Calculated properties

Calculations on P4N6O (010) in Pnnm, #58 (10.3 Å film) with TASK yield an ionization potential of 6.8 eV.